clean Si(001)-(2×1) surface, reaction SiH3Cl(g) → SiH2Cl* + H* (dissociative adsorption) at facing atoms of two dimer rows (bare Si and bare Si), 2.36 nm² supercell by r2SCAN+rVV10 -> Si-Si distance at the transition state (a bond that the reaction forms) 3.01 Å, TS bond length of the new H-Si bond 1.69 angstrom, TS bond length of the scissile Si-H bond 1.68 angstrom